Computed values

Calculations on monoclinic Li<sub>2</sub>VO<sub>3</sub>(OH) (P2<sub>1</sub>, monoclinic) with HSE06 yield a computed band gap of 4.66 eV.